Calculated properties

Task: estimate the r²SCAN result for a neutral Ga-on-Sb antisite (site 7 of 7) in Ga4Al3Sb7 (R3m) (42-atom cell).
Answer: average outward movement of the atoms coordinating the defect site -0.164 Å and max. displacement of host atoms 0.194 Å